First-principles data

When AuP2O6 (C2/c) is calculated with DFT (r2SCAN) (remark: elastically unstable), the elastic constant (C46) is 21.4 GPa. When Na4SrAs2 (R-3m) is calculated with hybrid DFT (HSE06), the computed least direct gap is 1.16 eV and the computed band gap with spin-orbit coupling is 1.10 eV. We ran DFT (r2SCAN) on LaRhZnGe2 (I-4m2) and found that its quadrupole coupling size (Ge) is 34.4 MHz and its highest NQR line (Ge) is 5.57 MHz. We ran DFT (r2SCAN) on Dy4B6O15 (C2/c) and found that its elastic constant (C44) is 99.2 GPa, its elastic constant (C55) is 86.2 GPa, its elastic constant (C66) is 98.0 GPa, its elastic constant (C15) is -5.2 GPa, its elastic constant (C25) is 14.3 GPa and its elastic constant (C35) is -18.9 GPa.